Within HISS, near-interface H interstitial in SiO$_2$/Si(110) (3.0 Å inside a-SiO$_2$ from interface 2, coordinated by 1 O (q = +1) or 1 Si (q = -1)) (remark: one site in one model; one charge is only metastable; its rebonding leaves an atom further out short of a bond; the H stays a proton, with its electrons on the stack's own atoms; the same calculation in HSE06 missed its lab check) is found to have a transition level above valence band of Si (+1/0) of 1.71 eV.